When an In atom (with a share of the trapped electrons; neighbours O at 2.11, 2.16, 2.37 and 2.44 Å; nearest metal Zn at 2.63 Å; 4.04 Å from the defect) at an O vacancy holding one H (charge -1; as H on metal; the missing O was bonded to 1 In and 3 Zn; nearest metals Zn at 1.7 Å, In at 2.0 Å, Zn at 2.3 Å, Zn at 3.1 Å and Zn at 3.2 Å) in a-InGaZnO4 at a low density of 4.75 g/cm³ is calculated with HSE06 on r²SCAN geometries (remark: such values missed their lab check, which had only other elements; a learned potential made the glass; it may ionize in a larger cell; metals trap two of the electrons, and in HSE06 such forms are almost never as stable as charge +1), the ¹¹⁵In quadrupole coupling C_Q (eQV_zz/h) is -365 MHz and the EFG asymmetry parameter η is 0.48. When the cleavage of the Si–Si bond in the Si cluster model Si(SiH3)(OH)2-SiH3 by aqueous H2F3⁻ (3 further explicit waters, etchant at 1 mol/L, associative path) is calculated with PBE0-D3(BJ)/SMD//B3LYP-D4 (remark: this method missed its lab check), the G(reactant complex) − G(separated reactants) at 25 °C is 7.9 kJ mol⁻¹, the ΔG(separated reactants → TS1) for Si-F formation with 3 H transfers at 25 °C is 48.8 kJ mol⁻¹, the free energy ΔG of the reaction intermediate referenced to infinitely separated reactants (adduct, 25 °C) is 32.6 kJ mol⁻¹, the Gibbs energy at 25 °C of the second activated complex (Si–Si bond scission and 4 hydrogen transfers) taking the separated reactants as zero is 54.1 kJ mol⁻¹ and the free energy of the product complex with respect to the isolated reactants at 25 °C is -95.1 kJ mol⁻¹. We ran CCSD(T)//ωB97X-D3(BJ) on electron-impact ion-pair formation from gas-phase AlOF giving AlF⁺ and O⁻ (remark: not checked against measurements) and found that its reaction threshold energy from thermochemistry at 0 K is 12.42 eV. When the aqueous-phase reaction between H3PO4 and S(GeH3)(GeH2OH) forming P(O)(OH)2(OGeH2OH) and SH(GeH3) (undissociated molecules at 1 mol/L in pure water, no explicit solvent) is calculated with r²SCAN-D4/SMD//B3LYP-D4 (remark: checked against only a few measurements), the reaction free energy at 25 °C is 4.1 kJ mol⁻¹. We ran RPBE//r²SCAN+rVV10 on the etch step *RuF3 + *F → RuF4(g) (the Ru is an adatom, and takes F from the terrace) on Ru(0001) with a terrace F coverage of 8.9 nm⁻² (1.01 nm² cell) (remark: not checked against measurements; the open-shell product is less sure; the path was followed in a higher electronic state) and found that its overall barrier including desorption (largest rise from any state to a later one) is 1.25 eV. We ran transition-state theory with Eckart tunneling on PBE0-D3(BJ)//ωB97X-D3(BJ) on the gas-phase reaction Zr(N(CH3)2)4 + cyclo[OSiH2OSiH2] → Zr(OSiH2OSiH2N(CH3)2)(N(CH3)2)3 (second reactant: a molecular model of a siloxane ring of two Si; surface modeled: silica) (remark: not checked against measurements; in ωB97M-V at 300 °C it's limited by collisions, so only an upper bound; overstated, as the saddle lies below the reactants) and found that its log10 rate constant (cm3 molecule-1 s-1, 100 °C, high-P limit) is -9.6, its log10 rate constant (cm3 molecule-1 s-1, 200 °C, high-P limit) is -9.5, its log10 rate constant (cm3 molecule-1 s-1, 300 °C, high-P limit) is -9.5 and its log10 rate constant (cm3 molecule-1 s-1, 400 °C, high-P limit) is -9.4. When an unsupported (111) nanosheet comprising 2 cationic layers of orthorhombic Pca21-Hf0.5Zr0.5O2 (polar axis c, Hf and Zr in alternate planes, with 4 H2O taken up on each face per 45 Å² cell) is calculated with r²SCAN+rVV10 (remark: not checked against measurements; some molecules are loosely bound and turn easily; sensitive to the arrangement of H), the vacuum level difference between the polar faces (positive minus negative) is -0.31 eV and the ionization energy shift with respect to the bare film (referenced to the bulk band edge, average of both faces) is -1.37 eV. We ran DFT (PBEsol) on substitutional Zr (ZrGe) in diamond-cubic germanium (neutral, Zr relaxed off the site) (remark: from a small supercell, whose images affect the defect strongly; the host's gap nearly or wholly closes in this functional) and found that its on-site force constant of Zr along the softest direction is 4.9 eV/Å², its middle eigenvalue of the on-site force-constant matrix of Zr is 14.0 eV/Å² and its largest eigenvalue of the on-site force-constant matrix of Zr is 14.0 eV/Å². When the gas-phase ion-pair formation e⁻ + Ir(NMe2) → Ir⁻ + NMe2⁺ + e⁻ is calculated with CCSD(T)//ωB97X-D3(BJ) (remark: not checked against measurements; a ground state's spin is unsure; the ion is taken intact, though it has a lower isomer), the reaction threshold energy from thermochemistry at 0 K is 10.18 eV. When the gas-phase dissociative ionization e⁻ + HfCp2H → HfCp2 + H⁺ + 2 e⁻ is calculated with ωB97M-V//ωB97X-D3(BJ) (remark: not checked against measurements; a ground state's spin is unsure), the reaction threshold energy from thermochemistry at 0 K is 16.90 eV. When Cl on N's site in wurtzite AlN (P63mc) (neutral, Cl relaxed off the site, 1e20 defects/cm³, 300 K, relaxation-time approximation) is calculated with HSE06 (partly with r²SCAN force constants) + T-matrix and Boltzmann transport (remark: the same calculation in r2SCAN missed its lab check; the change in the bonds probably reaches beyond the atoms calculated), the frequency at which the cumulative κ_L reaches 50% of its total is 5.4 THz and the phonon mean free path ℓ at which the normalised accumulated κ is 50% is 52 nm. When the gas-phase reaction WOF4 + H2 → W(O)HF3 + HF is calculated with transition-state theory on ωB97M-V//PBE0-D3(BJ) (remark: not checked against measurements), the log10(k′/s⁻¹), with k′ the pseudo-first-order rate constant at 100 Pa co-reactant and 200 °C is -13.9, the log10(k′/s⁻¹), with k′ the pseudo-first-order rate constant at 100 Pa co-reactant and 300 °C is -10.7 and the log10(k′/s⁻¹), with k′ the pseudo-first-order rate constant at 100 Pa co-reactant and 400 °C is -8.5. We ran r²SCAN + defect scattering theory on Ti vacancy in Ti5Si3 (P63/mcm) (the 6g Ti site) (remark: not checked against measurements; only the initial slope, as a whole at.% may add far less) and found that its direction-averaged residual resistivity per atomic percent in the dilute limit is 63.9 μΩ cm per at.%, its a-axis residual resistivity per atomic percent in the dilute limit is 80.2 μΩ cm per at.% and its residual resistivity increase per at.% of defects along [001], dilute limit is 31.5 μΩ cm per at.%. We ran ωB97M-V/SMD//B3LYP-D4 on the aqueous cleavage of the Si-Si bond of SiH2-SiH2 in the ring SiH2(SiH2)5 (a cluster model of amorphous silicon) by water (3 further explicit waters, in pure water, associative path) (remark: this method missed its lab check; in ωB97M-V/SMD it lies below a neighboring minimum, so is no barrier from that side) and found that its ΔG(separated reactants → TS1) for Si-O formation with 2 H transfers at 25 °C is 116.3 kJ mol⁻¹ and its free energy at 25 °C of the third activated complex (2 hydrogen transfers) with the separated reactants taken as zero is 105.7 kJ mol⁻¹. We ran DFT (r2SCAN) on In on Hf's site in monoclinic HfO2 (P21/c) (in its lowest form at each charge) (remark: not checked against measurements) and found that its lowest diagonal component of the elastic dipole tensor in its principal axes, for charge state -1 and a Fermi level at the valence band edge (positive if it swells the crystal) is 3.3 eV, its intermediate principal value of the elastic dipole tensor (positive = expansive) for charge state -1, Fermi level at the VBM is 3.4 eV and its P_max(q = -1, E_F = E_VBM), largest eigenvalue of the elastic dipole tensor (positive = expansion) is 7.8 eV. We ran hybrid DFT (HSE06) on Cu replacing Si (CuSi) in sinoite (disilicon dinitride oxide) (charge -2, spin 1/2, about C1 symmetry) and found that its total net spin on copper atoms is 0.76 electrons, its total net spin on nitrogen atoms is 0.17 electrons, its total net spin on oxygen atoms is 0.05 electrons and its total net spin on silicon atoms is 0.02 electrons.